We ran GGA-PBEsol on BaNdO(BO3) (P-6m2, no. 187) and found that its f → unoccupied band transition energy within Hubbard-I is 6.4 eV. When ytterbium copper germanide (YbCu2Ge2) (I4/mmm, no. 139) is calculated with GGA-PBEsol, the f → unoccupied band transition energy within Hubbard-I is 6.6 eV.